DFT results

## LiPGeO4 (space group I-4, tetragonal)
PBEsol results
remark: doubtful
hole eff. mass (directional harmonic avg.): 2.706 m_e

## MgGeO2 (space group R-3m, rhombohedral), at the lattice parameters of MgGeN2
PBE results
hole eff. mass (directional harmonic avg.): 0.505 m_e

## AlBPSb (space group P3m1, trigonal)
PBEsol+SOC results
hole eff. mass (directional harmonic avg.): 0.266 m_e

## YLuV2O8 (space group I-4m2, tetragonal)
LDA results
remark: doubtful
hole eff. mass (directional harmonic avg.): 5.313 m_e

## cadmium germanium nitride (space group R-3m, rhombohedral), at the lattice parameters of ZnGeN2
PBE+rVV10L+U results
hole eff. mass (directional harmonic avg.): 0.556 m_e

## ceria (CeO2)
LDA results
hole eff. mass (directional harmonic avg.): 1.312 m_e

## BaAgSF (space group P4/nmm)
LDA results
hole eff. mass (directional harmonic avg.): 0.720 m_e

## wurtzite CdS (space group P63mc), at 2 GPa
PBE results
hole eff. mass (directional harmonic avg.): 0.347 m_e
experiment: CdS (P63mc) at ambient pressure: hole mass = 0.8 m_e (density-of-states)